DFT results

r2SCAN+rVV10 gives monoclinic Sn2GeSSe5 in Cm, no. 8 an energy of mixing ΔE_mix (reference states: Sn3SSe5 and Ge3SSe5, both in space group P31m) of 12.31 meV per atom.